InGa$_{3}$Se$_{4}$ (P2$_{1}$/m, #11), Si$_{In}$ defect, 1 in every 4 substituted / PBE+D3(BJ) (remark: doubtful) / net spin moment of the cell: 0.303 μB / largest spin moment on one atom: 0.026 μB
Al$_{2}$SeS, Br$_{Se}$ defect in a sheet, 1 in every 9 substituted / PBE+D3(BJ) (remark: doubtful) / net spin moment of the cell: 1 μB
PbZr3O4F6 (Fm-3m), neutral O interstitial, 28-atom cell / DFT-PBE (remark: doubtful: the moment doesn't fit the electron count, so bands are partly filled on this k-mesh) / net spin moment of the cell: 1.842 μB / largest spin moment on one atom: 1.439 μB
MgZnO$_{2}$ (P3m1, #156), neutral Vac$_{Zn}$ defect, -4.5% biaxial strain in the (0001) plane, 36-atom supercell / DFT-PBEsol (remark: doubtful: the moment doesn't fit the electron count, so bands are partly filled on this k-mesh) / net spin moment of the cell: 1.789 μB / largest spin moment on one atom: 0.236 μB
GeSiO4 (C2221), neutral F interstitial, 24-atom cell / DFT-PBEsol / net spin moment of the cell: 1 μB / largest spin moment on one atom: 0.456 μB
beta-ZrNCl, O$_{Cl}$ defect, 1 in every 8 substituted / PBE+D3(BJ) (remark: doubtful) / net spin moment of the cell: 0.158 μB / largest spin moment on one atom: 0.028 μB
2H-SiC (P6$_{3}$mc, #186), P$_{C}$ defect, 1 in every 24 substituted / DFT-PBEsol (remark: doubtful) / net spin moment of the cell: 0.332 μB / largest spin moment on one atom: 0.004 μB
GaAl$_{4}$P$_{3}$As$_{2}$ (Cm, #8), neutral Vac$_{Al}$ defect (next to 2 As and 2 P), periodic cell with 30 atoms / PBEsol+D3(BJ) (remark: doubtful: the moment doesn't fit the electron count, so bands are partly filled on this k-mesh) / net spin moment of the cell: 0.653 μB / largest spin moment on one atom: 0.186 μB